We ran DFT (PBEsol) on nickel monosulfide in Cmc21, no. 36 and found that its D(E) averaged from about 0.4 eV below to about 0.4 eV above E_F is 0.981 states/eV per atom.